Simulation summary

At the r²SCAN level, I trapped at a vacancy of Al in TiAl3 (space group I4/mmm) (the lowest of the inequivalent Al sites) (remark: not checked against measurements; the lowest interstitial has a host atom off its site, which may take a high barrier to reach; a lower, broken-up form of the interstitial isn't counted; includes the vacancy's move to another kind of site) shows a log10 of the vacancy concentration per host atom required to trap 50% of the I at 100 °C of -73.8, a log10 of the vacancy concentration per host atom required to trap 50% of the I at 400 °C of -41.0 and a log10 of the vacancy concentration per host atom required to trap 50% of the I at 800 °C of -25.8.